According to DFT-PBEsol, the (010) surface plane of Hf₂CoSn (No. 11) (slab thickness = 3.6 Å) has a vacuum work function of 3.93 eV.
At the r2SCAN+rVV10 level, SrFe2In3 (Cmcm) (remark: not the ground state) shows a D(E) averaged from about 0.4 eV below to about 0.4 eV above E_F of 0.620 states/eV per atom, a degree of spin polarisation around E_F of -43.28 % and a highest spin magnetic moment among all atomic sites of 2.844 Bohr magnetons.
According to DFT-PBEsol, Ta₃W₄Mo₂ (No. 164) has a volume per atom of 16.1 Å3/atom.
According to r2SCAN+rVV10, Mn₂Co₃PtNi₂ (No. 65) has a D(E) averaged from about 0.4 eV below to about 0.4 eV above E_F of 0.689 states/eV per atom, a degree of spin polarisation around E_F of -50.04 % and a highest spin magnetic moment among all atomic sites of 3.697 Bohr magnetons.
According to rev-vdW-DF2, Nb_{Hf} in HfTi₅AlC₃ (No. 160) (sublattice concentration 1/4) (remark: doubtful: it includes the strain energy of another functional's geometry) has a substitution energy E_sub of 0.20 eV.
According to r2SCAN+SOC, the (112̄0) surface plane of CaPdCuGa (No. 160) (slab thickness = 12.8 Å) has a vacuum work function of 3.87 eV.
According to rev-vdW-DF2, ordered NpOI₀.₂₅Br₀.₇₅ (No. 107) has a ρ of 8.949 g/cc, a mean nearest-neighbour distance of 2.604 Å, an a of 5.560 Å, a c of 16.55 Å, an average nearest-neighbor distance around I (CN = 17) of 3.678 Å and an average nearest-neighbor distance around Br (CN = 17) of 3.611 Å.
At the DFT-r2SCAN level, Y7AuO12 (P1) (close pair) (remark: doubtful: two programs disagree under PBEsol) shows a pair binding energy (negative = bound) of -1.592 eV.
According to HSE06+D3(BJ), Hf₂ZrSnSe₈ (No. 156) has a calculated widest band gap in the vicinity of the Fermi level of 1.044 eV and a calculated gap between the highest occupied and lowest unoccupied levels of 1.044 eV.
In the lab, bulk Al2Se3 (defect wurtzite, P63mc) shows a band gap of 3.1 eV (300 K). According to DFT-HSE06, the (110) surface plane of aluminum selenide (No. 44) (slab thickness = 7.3 Å) has a calculated band gap of 3.42 eV.
At the DFT-HSE06 level, neutral Va_{Sn} in Sr₂SnGe₂ (No. 127) (30-site supercell, all Δμ = 0 relative to the elemental phases) (remark: doubtful: it includes the strain energy of another functional's geometry) shows an energy of formation of 1.32 eV.
At the optB88-vdW level, Mg₂InN (No. 166) (remark: doubtful) shows a D(E) averaged from about 0.4 eV below to about 0.4 eV above E_F of 0.230 states/eV per atom.
At the DFT-PBEsol level, the (11-20) surface of ScHfN2 (R-3m) (9.5 Å film) shows a vacuum work function of 2.81 eV.
According to DFT (LDA), a nanosheet of ordered Sb₂S₀.₅Se₀.₅Te₂ (No. 8) (layer number N = 1) (remark: doubtful) has an ionization energy of 5.17 eV.
According to DFT-r2SCAN, ordered BeSn₀.₅Si₀.₅SbAs (No. 1) has a reciprocal of the direction-averaged inverse hole effective mass of 0.171 mₑ, a Voigt–Reuss–Hill shear modulus of 44.86 GPa, a Hill-averaged Young's modulus of 109.4 GPa, an energy relative to the composition-weighted average of Be₂SnSiAs₄ and Be₂SnSiSb₄ in their I4̄ forms of 19.35 meV atom⁻¹, a Poisson's ratio (Voigt–Reuss–Hill average) of 0.219 and a polycrystalline longitudinal elastic wave velocity v_l of 5.017 km/s.
At the r2SCAN+D4 level, the (010) surface plane of Ga₄N₂PAs (No. 8) (slab thickness = 7.1 Å) (remark: doubtful: it includes the strain energy of another functional's geometry) shows a specific surface energy of 0.41 J m-2.